Computed values

With r2SCAN+rVV10, we obtain for K₈Li₈Cd₃S₁₁ in P3m1, no. 156 a volumetric mass density of 2.59 g/cm³, a signed distance to the hull of all other phases (positive above) of 31 meV atom⁻¹ and an atomization energy per atom of 3.25 eV per atom.